{"formula": "Si(CH3)2[N(CH3)2]2 adsorbed on the bare (111) surface of Pd", "case": "adsorbed as the whole molecule, 0.95 per square nanometre", "xc": "r2SCAN+rVV10", "shortest bond from adsorbate N to surface Pd [Å]": 2.27, "maximum adsorption-induced Si–N bond length change [Å]": 0.072, "maximum adsorption-induced C–N bond length change [Å]": 0.039, "maximum adsorption-induced Si–C bond length change [Å]": -0.018}